DFT results

formula; symmetry; method; mean Rb Bader volume [Å3]; mean Ce Bader volume [Å3]; mean Np Bader volume [Å3]; mean S Bader volume [Å3]
NpCe3Rb3S8; No. 166; r2SCAN+rVV10; 28.6; 20.7; 19.4; 34.7